Computed values

With GGA-PBEsol, we obtain for a Zn_Ga center (10-fold site) in Au3Ga4In2 (P-3m1) (doped with 6.25% zinc) a density of states N(E) averaged over approximately E_F ± 0.4 eV of 0.327 states/eV per atom.